Crystal	Space group	Method	Formation energy [eV per atom]	expt.
TaK₃Te₅	P6̄2m	r²SCAN+rVV10	-0.83	-
LiTcO4	Cmcm	DFT-PBE	-1.71	-
BeNaAs	P4/nmm	HSEsol	-0.48	-
Al₃YLa₂	P6₃/mmc	DFT-r2SCAN	-0.43	-
anatase-type ZrO₂	-	DFT-PBE	-3.41	ZrO2 (baddeleyite, P21/c): formation enthalpy = -258.2 kcal/mol, or -3.732 eV/atom
CoF₃	I4₁/a	r²SCAN+U	-2.10	CoF3 (R-3c): formation enthalpy = -185 kcal/mol (298 K)
In₂PtMg₃Ho₃	P6̄2m	DFT-r2SCAN	-0.66	-
TaS₄	P2/m	r²SCAN+rVV10	-0.68	-